We ran r2SCAN+rVV10 on SrSnGeSe3S (space group P21/m) and found that its formation energy per atom is -0.9 eV per atom.
We ran r²SCAN on PtSi2P2 (space group P21) and found that its formation energy per atom is -0.5 eV per atom.
We ran GGA-PBEsol on BaNi2Si (space group P63/mmc) and found that its formation energy per atom is -0.5 eV per atom.
We ran r²SCAN on CsCuF4 (space group I4/mcm) and found that its formation energy per atom is -2.1 eV per atom.
When NbOBr2 (space group P-1) is calculated with rev-vdW-DF2, the formation energy per atom is -1.6 eV per atom.
When LiMgH3 (space group R3) is calculated with r²SCAN, the formation energy per atom is -0.3 eV per atom.
When BiTaO4 (space group C2/c) is calculated with r2SCAN+rVV10, the formation energy per atom is -2.4 eV per atom.
We ran r2SCAN+rVV10 on Tl3(BH4)Br2 (space group Imm2) and found that its formation energy per atom is -0.4 eV per atom.
When Mg2IrH4 (space group C2/m) is calculated with r²SCAN, the formation energy per atom is -0.4 eV per atom.
We ran GGA-PBE on CaTlGa (space group P-6m2) and found that its formation energy per atom is -0.4 eV per atom.
We ran r²SCAN on AgBiSnS3 (space group Pmn21) and found that its formation energy per atom is -0.3 eV per atom.
We ran r²SCAN on Ba3TiS4F2 (space group P-1) and found that its formation energy per atom is -2.7 eV per atom.
When BaB2O2(OH)2 (space group C2/m) is calculated with r²SCAN, the formation energy per atom is -2.0 eV per atom.
We ran r2SCAN+D4 on Ge2TeI2 (space group R-3m) and found that its formation energy per atom is -0.2 eV per atom.
When NaScCl4 (space group P2/c) is calculated with HSE06+D3, the formation energy per atom is -2.3 eV per atom.
We ran GGA-PBE on TiCuIn2 (space group P4/mmm) and found that its formation energy per atom is 0.0 eV per atom.
We ran r²SCAN on KCrSnS4 (space group P2/m) and found that its formation energy per atom is -1.0 eV per atom.
We ran GGA-PBEsol on KOs2O6 (space group Fm-3m) and found that its formation energy per atom is -1.2 eV per atom.
When MgGa2Ge2O8 (space group P-1) is calculated with r²SCAN, the formation energy per atom is -2.1 eV per atom.
We ran r2SCAN+rVV10 on TaNbO4Cl2 (space group P21/m) and found that its formation energy per atom is -2.6 eV per atom.
Measurements on As2Te3 (C2/m) find a formation enthalpy of -37.7 kJ/mol (monoclinic, 298.15 K). We ran r2SCAN+D4 on alpha-As2Te3 and found that its formation energy per atom is 0.0 eV per atom.
When V2C (β, hexagonal, P63/mmc) is measured, the formation enthalpy is -147.4 kJ/mol (298 K). When V2C (space group P-3m1) is calculated with r²SCAN, the formation energy per atom is -0.6 eV per atom.
When CaAl2TaN4 (space group P-3m1) is calculated with r2SCAN+rVV10, the formation energy per atom is -1.4 eV per atom.
We ran r2SCAN+rVV10 on Zn3Se2Br2 (space group P-4m2) and found that its formation energy per atom is -0.9 eV per atom.